At the r2SCAN meta-GGA level, Ru2MoW (P4/mmm, no. 123) (remark: doubtful) shows a ρ_calc of 13.61 g/cc.